Computed values

compound; symmetry; method; result
MgHfIn2; P4/mmm, no. 123; DFT-r2SCAN; "interband ε_2 at 0.5 eV 24; interband ε_2 at 0.75 eV 19; interband ε_2 at 1 eV 16; interband ε_2 at 1.25 eV 17; interband ε_2 at 1.5 eV 22; interband ε_2 at 2 eV 25"
CrFeRu2; P4/mmm, no. 123; DFT-r2SCAN; "interband ε_2 at 0.5 eV 105; interband ε_2 at 0.75 eV 68; interband ε_2 at 1 eV 46; interband ε_2 at 1.25 eV 42; interband ε_2 at 1.5 eV 41; interband ε_2 at 2 eV 36"
Sc4NiBi2; I4/mcm, no. 140; DFT-r2SCAN; "interband ε_2 at 3 eV 15; interband ε_2 at 5 eV 8.2"
CaPdZn2Ge; Imm2, no. 44; DFT-r2SCAN; "interband ε_2 at 0.5 eV 55; interband ε_2 at 0.75 eV 26; interband ε_2 at 1 eV 24; interband ε_2 at 1.25 eV 19; interband ε_2 at 1.5 eV 16; interband ε_2 at 2 eV 12"
Hf3Pt12Cu; P4/mmm, no. 123; DFT-r2SCAN; "interband ε_2 at 0.5 eV 49; interband ε_2 at 0.75 eV 31; interband ε_2 at 1 eV 26; interband ε_2 at 1.25 eV 26; interband ε_2 at 1.5 eV 25; interband ε_2 at 2 eV 36"
Y6MgTe8; Fm-3m, no. 225; r2SCAN+rVV10; "interband ε_2 at 3 eV 5.2; interband ε_2 at 5 eV 8.4"
AgTaSe3; Cmcm; DFT-r2SCAN; "interband ε_2 at 3 eV 15; interband ε_2 at 5 eV 12"
Sc6Ag5Zn; Cmmm, no. 65; DFT-r2SCAN; "interband ε_2 at 3 eV 8.2; interband ε_2 at 5 eV 6.7"
ZrIn2Al; P4/mmm, no. 123; DFT-r2SCAN; "interband ε_2 at 0.5 eV 42; interband ε_2 at 0.75 eV 38; interband ε_2 at 1 eV 42; interband ε_2 at 1.25 eV 26; interband ε_2 at 1.5 eV 20; interband ε_2 at 2 eV 20"
Ca4Ni3Zn; Pmm2; DFT-r2SCAN; "interband ε_2 at 3 eV 8.0; interband ε_2 at 5 eV 2.7"
La6Sn3O2; I4/mmm; DFT-r2SCAN; "interband ε_2 at 0.5 eV 25; interband ε_2 at 0.75 eV 16; interband ε_2 at 1 eV 18; interband ε_2 at 1.25 eV 14; interband ε_2 at 1.5 eV 16; interband ε_2 at 2 eV 12"
NiPt4Cu; P4/mmm, no. 123; DFT-r2SCAN; "interband ε_2 at 3 eV 11; interband ε_2 at 5 eV 5.1"
Ta2NbSe6; C2/m, no. 12; r2SCAN+rVV10; "interband ε_2 at 3 eV 3.5; interband ε_2 at 5 eV 10"
Ca3Zn3Al; Cmcm, no. 63; DFT-r2SCAN; "interband ε_2 at 3 eV 6.1; interband ε_2 at 5 eV 4.6"
BaAuSn2; Cmcm; DFT-r2SCAN; "interband ε_2 at 0.5 eV 44; interband ε_2 at 0.75 eV 29; interband ε_2 at 1 eV 20; interband ε_2 at 1.25 eV 17; interband ε_2 at 1.5 eV 18; interband ε_2 at 2 eV 15"
MgCoNiSn; F-43m, no. 216; DFT-r2SCAN; "interband ε_2 at 0.5 eV 15; interband ε_2 at 0.75 eV 11; interband ε_2 at 1 eV 5.8; interband ε_2 at 1.25 eV 8.1; interband ε_2 at 1.5 eV 11; interband ε_2 at 2 eV 14"
Ca4AlP; P2/c; DFT-r2SCAN; "interband ε_2 at 3 eV 6.5; interband ε_2 at 5 eV 3.7"
Sr2MgRh4Sn3; P-4m2, no. 115; DFT-r2SCAN; "interband ε_2 at 3 eV 7.7; interband ε_2 at 5 eV 4.2"
MnNiRhSn; F-43m, no. 216; DFT-r2SCAN; "interband ε_2 at 0.5 eV 14; interband ε_2 at 0.75 eV 8.6; interband ε_2 at 1 eV 6.4; interband ε_2 at 1.25 eV 7.0; interband ε_2 at 1.5 eV 8.6; interband ε_2 at 2 eV 12"
Ca2AgAu2; P4/mbm, no. 127; DFT-r2SCAN; "interband ε_2 at 3 eV 4.7; interband ε_2 at 5 eV 4.6"
La2Pt6SiB; I4mm, no. 107; DFT-r2SCAN; "interband ε_2 at 3 eV 14; interband ε_2 at 5 eV 6.8"
Yb2PtGe6; Amm2; DFT-r2SCAN; "interband ε_2 at 0.5 eV 95; interband ε_2 at 0.75 eV 66; interband ε_2 at 1 eV 35; interband ε_2 at 1.25 eV 29; interband ε_2 at 1.5 eV 25; interband ε_2 at 2 eV 17"
Y6RuZn5; Cmmm, no. 65; DFT-r2SCAN; "interband ε_2 at 3 eV 12; interband ε_2 at 5 eV 5.7"
V4SnC2As; P-6m2, no. 187; DFT-r2SCAN; "interband ε_2 at 0.5 eV 70; interband ε_2 at 0.75 eV 52; interband ε_2 at 1 eV 40; interband ε_2 at 1.25 eV 33; interband ε_2 at 1.5 eV 30; interband ε_2 at 2 eV 17"
TiSnSb; Fddd, no. 70; DFT-r2SCAN; "interband ε_2 at 3 eV 22; interband ε_2 at 5 eV 11"
Y3Ru2Ge; P4/mmm, no. 123; DFT-r2SCAN; "interband ε_2 at 3 eV 13; interband ε_2 at 5 eV 8.1"
Mg2IrSi2; C2/m, no. 12; DFT-r2SCAN; "interband ε_2 at 0.5 eV 32; interband ε_2 at 0.75 eV 28; interband ε_2 at 1 eV 24; interband ε_2 at 1.25 eV 23; interband ε_2 at 1.5 eV 18; interband ε_2 at 2 eV 15"
La4GePS2; P2/m; r2SCAN+rVV10; "interband ε_2 at 3 eV 7.3; interband ε_2 at 5 eV 6.8"
WNiIr2; Pmmm, no. 47; DFT-r2SCAN; "interband ε_2 at 0.5 eV 84; interband ε_2 at 0.75 eV 51; interband ε_2 at 1 eV 37; interband ε_2 at 1.25 eV 32; interband ε_2 at 1.5 eV 35; interband ε_2 at 2 eV 37"
V2Ni3B2; Cmmm, no. 65; DFT-r2SCAN; "interband ε_2 at 0.5 eV 95; interband ε_2 at 0.75 eV 74; interband ε_2 at 1 eV 55; interband ε_2 at 1.25 eV 42; interband ε_2 at 1.5 eV 31; interband ε_2 at 2 eV 23"
V5TcSi2; P-4m2, no. 115; DFT-r2SCAN; "interband ε_2 at 0.5 eV 87; interband ε_2 at 0.75 eV 66; interband ε_2 at 1 eV 60; interband ε_2 at 1.25 eV 48; interband ε_2 at 1.5 eV 38; interband ε_2 at 2 eV 33"
Ba4N12Te; R-3; DFT-r2SCAN; "interband ε_2 at 0.5 eV 25; interband ε_2 at 0.75 eV 16; interband ε_2 at 1 eV 11; interband ε_2 at 1.25 eV 7.0; interband ε_2 at 1.5 eV 4.2; interband ε_2 at 2 eV 3.9"